1. C₁₀H₁₀Cl₂ZnN₆O₂ (P1̄): rVV10 (remark: doubtful) electron band mass 4.36 m_0
2. MgPb₂S₂Se (I4mm): r2SCAN (remark: doubtful) electron band mass 0.20 m_0
3. CsAs4N3O6 (P6/mmm), +5.4% shear strain between [1-100] and [11-20]: PBEsol electron band mass 0.46 m_0
4. BaBiFSe₂ (P4/nmm), uniaxial [110] strain of +0.5%: HSE06 electron band mass 0.15 m_0
5. CdLi₂Te₂ (P2₁/m), at p = 1 GPa: PBEsol electron band mass 0.35 m_0
6. CuNCO (P21/m), +1.5% biaxial strain in the (001) plane, other dimensions held: rev-vdW-DF2 (remark: doubtful: it relaxed to a cell whose proportions differ from the given one's by over 8%) electron band mass 1.27 m_0
7. Mg₄O₇Zn₃ (R3̄m), at p = 8 GPa: r2SCAN electron band mass 0.38 m_0
8. CdCl₁₂Cs₄Sc₂ (R3̄m): MS0 (remark: doubtful) electron band mass 2.93 m_0